Crystal & Space group & Case & Functional & Remark & Result \\
\hline
rs-MgO (16-f.u. supercell, 2 Mg replaced with Be) & - & one quasi-random cell, (111) film clamped to the lattice of TiN, space group P1, pseudocubic axes a ≤ b ≤ c, single domain at 0 K and fixed strain & DFT-PBEsol & the same calculation in r2SCAN+rVV10 missed its lab check; r2SCAN+rVV10 misses the rise in permittivity seen in real (Be,Mg)O films & minimum principal static relative permittivity 9.82; intermediate principal static dielectric constant 10.5; static relative permittivity ε$_{r}$ (maximum principal value) 11.0 \\
underdense amorphous InGaZnO$_{4}$ of density 5.53 g/cm³ & - & Zn atom (neighbours O at 1.85, 1.85 and 2.11 Å; H at 1.82 Å; nearest metal Zn at 2.92 Å; 1.82 Å from the defect) at interstitial H (charge 0; as H on metal; nearest metals Zn at 1.8 Å, Zn at 1.8 Å, Zn at 2.8 Å, Ga at 3.1 Å and Ga at 3.1 Å) & LAK on r2SCAN geometries & a learned potential made the glass; the structure isn't a minimum in HSE06; this form is never the stable one in HSE06 & integrated s spin density within the atom's PAW sphere -0.007 electrons; p spin population ρ$_{p}$ inside the atom's PAW sphere 0.020 electrons; d component of the site-projected spin magnetisation (PAW sphere) 0.050 electrons \\
dissociation of adsorbed SiH$_{3}$OC(CH$_{3}$)(CHC(CH$_{3}$)(O)) into adsorbed SiH$_{2}$OC(CH$_{3}$)(CHC(CH$_{3}$)(O)) and an adsorbed H atom on the Ni/Si-terminated (111) surface of NiSi & - & - & rev-vdW-DF2 & this method missed its lab check; a lower, chelated state may have been missed; the barrier may be too low, as DFT didn't follow the whole path & transition-state energy relative to the adsorbed reactant 0.16 eV \\
the gas-phase reaction YCp3 + NH3 → YCp2(NH2) + CpH & - & - & transition-state theory on CCSD(T)//PBE0-D3(BJ) & not checked against measurements; the saddle lies below the separated products; the barrier from the reactants' complex may be much higher & log10 of the pseudo-first-order rate constant in s⁻¹ at 100 Pa of co-reactant and 200 °C -4.5; log10 of the pseudo-first-order rate constant in s⁻¹ at 100 Pa of co-reactant and 300 °C -3.2; log10 of the pseudo-first-order rate constant in s⁻¹ at 100 Pa of co-reactant and 400 °C -2.2 \\
the gas-phase ion-pair formation e⁻ + CoCl2(OH2) → CoCl(OH2)⁺ + Cl⁻ + e⁻ & - & - & CCSD(T)//ωB97X-D3(BJ) & not checked against measurements & thermochemical threshold E$_{th}$(0 K) 7.79 eV \\
wurtzite GaN & P63mc & Fe on Ga's site, charge +1, 4 unpaired electrons, no free-carrier scattering, 1e20 defects/cm³, averaged over directions & HSE06 (partly with r2SCAN force constants) + T-matrix and Boltzmann transport & the same calculation in r2SCAN missed its lab check on dopants that give free carriers; the defect's scattering is probably a little low; leaves out scattering by the defect's spin or reorientation; from a small supercell, whose images affect the defect strongly & 300 K lattice thermal conductivity with phonon MFPs boundary-limited to 20 nm 18.2 W/(m·K); 300 K lattice thermal conductivity with phonon MFPs boundary-limited to 100 nm 43.3 W/(m·K); 300 K lattice thermal conductivity with phonon MFPs boundary-limited to 1000 nm 87.4 W/(m·K) \\
tetragonal Hf$_{0.5}$Zr$_{0.5}$O$_{2}$:Si (P42/nmc, Si at 6.25% of cations) & - & film constrained in plane to the (111) net of the polar phase, biaxially strained by 0%, own lowest-energy orientation, alloy modeled by one Hf$_{15}$Zr$_{15}$Si$_{2}$O$_{64}$ SQS & DFT-PBEsol & not checked against measurements; the tetragonal cell is distorted, and is tetragonal only on average & smallest pseudocubic lattice constant 5.037 angstrom; intermediate edge length of the pseudocubic cell 5.062 angstrom; longest cell edge in the pseudocubic setting 5.232 angstrom \\
ZnCl$_{2}$ adsorbed on the Cu(111) surface & - & - & rev-vdW-DF2 & some starts fell apart, so it may be short-lived & nearest-neighbour Zn_ads–Cu_surf distance 2.47 angstrom; nearest-neighbour Cl_ads–Cu_surf distance 2.45 angstrom; d_Zn–Cl of the adsorbed species 2.32 angstrom \\
gas-phase reaction MoO(OtBu)4 → MoO(OtBu)3 + OtBu & - & - & ωB97M(2)//PBE0-D3(BJ) & not checked against measurements & reaction enthalpy for bond cleavage at 298 K 262.1 kJ/mol \\
amorphous WO3 with 4.1 OH per nm² (a model of tungsten's native oxide) & - & HfCl4 adsorbed on a full inhibitor layer of acetic acid (bound by AcOH + OH* → C2H3O2* + H2O; 3.4 per nm²), 1.46 nm² cell, gas at 10 Pa & transition-state theory on HSE06-D3(BJ)//r2SCAN+rVV10 & not checked against measurements; one patch of a glass that a learned potential made; with estimated vibrations & log10(equilibrium coverage) of the molecularly adsorbed species at 250 °C, as a fraction of sites and with reactions neglected -0.7 \\
Ta$_{30}$Ti$_{45}$N$_{25}$ (amorphous) & - & generated by melt quenching & DFT-PBEsol & one sample is partly crystalline; a learned potential made the glass & minimum N–N nearest-neighbour separation 2.50 angstrom; d$_{min}$(N–Ta) 2.00 angstrom; d$_{min}$(N–Ti) 1.93 angstrom; minimum Ta–Ta nearest-neighbour separation 2.48 angstrom; d$_{min}$(Ta–Ti) 2.49 angstrom; minimum Ti–Ti nearest-neighbour separation 2.22 angstrom \\
clean TiN(100) surface & - & reaction MoCp2H2 → MoH2(C5H5)* + C5H5* (MoCp2H2 = bis(cyclopentadienyl)dihydridomolybdenum), cell footprint 1.16 nm² & r2SCAN+rVV10 & crowded by its periodic images & Bader charge on the reacting Ti atom in the transition state 1.87 e; Bader charge on the reacting N atom in the transition state -1.75 e; Bader charge on the reacting Mo atom in the transition state 1.13 e \\